Computed values

## InAlO3 [R3c]
PBE results
elastic constant C33: 239.8 GPa
elastic constant C44: 85.65 GPa